Computed values

WReB4 [No. 187] by DFT-r2SCAN -> magnetic moment 0.0 μB per atom
barium uranate (BaUO4) [No. 57] by r2SCAN+U -> magnetic moment 0.0 μB per atom
AgCuGa2O4 [No. 187] by DFT-r2SCAN -> magnetic moment 0.0 μB per atom
Pb3Bi4O9 [No. 146] by DFT-HSE06 -> magnetic moment 0.0 μB per atom
K8SnBi4 [No. 227] by r2SCAN+rVV10 -> magnetic moment 0.0 μB per atom
BaSr2SnSeS3 [No. 8] by r2SCAN+rVV10 -> magnetic moment 0.0 μB per atom
BeSiN2 [P-4m2] by DFT-r2SCAN -> magnetic moment 0.0 μB per atom
NbAl3B8 [P6/mmm] by DFT-r2SCAN -> magnetic moment 0.0 μB per atom
AcZrNbO6 [No. 149] by PBE0 -> magnetic moment 0.0 μB per atom
RuRh3Be16Al4 [No. 160] by DFT-r2SCAN -> magnetic moment 0.0 μB per atom
PtPHS [No. 7] by DFT-r2SCAN -> magnetic moment 0.0 μB per atom
MoSb2 [No. 12] by r2SCAN+rVV10 -> magnetic moment 0.0 μB per atom